With r²SCAN, we obtain for Y7Zn (P4/mmm) a C11 of 86.0 GPa, a C12 of 12.8 GPa, a C13 of 31.7 GPa, a C33 of 59.9 GPa, a C44 of 38.8 GPa and a C66 of 19.8 GPa.

With r²SCAN, we obtain for Ti6FeRu (I4/mmm) a C11 of 216 GPa, a C12 of 125 GPa, a C13 of 90.6 GPa, a C33 of 210 GPa, a C44 of 69.1 GPa and a C66 of 94.7 GPa.

Calculations on BaY2O4 (Fd-3m) with r²SCAN yield a C11 of 138 GPa, a C12 of 98.6 GPa and a C44 of 48.5 GPa.

Calculations on O9V5 (P1) with r2SCAN+U yield a C45 of -0.3 GPa, a C46 of 12.7 GPa and a C56 of 14.9 GPa.

Calculations on CuNi2Rh (I4/mmm) with r²SCAN yield a C11 of 275 GPa, a C12 of 187 GPa, a C13 of 171 GPa, a C33 of 293 GPa, a C44 of 117 GPa and a C66 of 137 GPa.

With r²SCAN, we obtain for CN2Ti4 (Cmcm) a C44 of 131 GPa, a C55 of 138 GPa and a C66 of 192 GPa.

With r²SCAN, we obtain for La2S6ScTi (P21/c) a C44 of 49.4 GPa, a C55 of 31.8 GPa, a C66 of 40.1 GPa, a C15 of 3.4 GPa, a C25 of 1.9 GPa and a C35 of -3.3 GPa.

With r²SCAN, we obtain for CS2Sc6 (P21/c) a C44 of 60.5 GPa, a C55 of 52.4 GPa, a C66 of 51.7 GPa, a C15 of -3.7 GPa, a C25 of 8.4 GPa and a C35 of -17.9 GPa.

With r2SCAN+rVV10, we obtain for C15H10BF2NO (P-1) a C44 of 8.3 GPa, a C55 of 5.2 GPa, a C66 of 5.4 GPa, a C14 of 0.8 GPa, a C15 of 1.4 GPa and a C16 of 0.1 GPa.

With r²SCAN, we obtain for CFe3Ge (C2/c) a C11 of 258 GPa, a C12 of 118 GPa, a C13 of 103 GPa, a C22 of 246 GPa, a C23 of 98.2 GPa and a C33 of 237 GPa.

With r2SCAN+rVV10, we obtain for BaCeS3 (Pnma) a C44 of 20.7 GPa, a C55 of 29.8 GPa and a C66 of 26.0 GPa.

With r²SCAN, we obtain for CuGe2Zr (P4/nmm) a C11 of 220 GPa, a C12 of 82.3 GPa, a C13 of 87.7 GPa, a C33 of 184 GPa, a C44 of 93.4 GPa and a C66 of 94.8 GPa.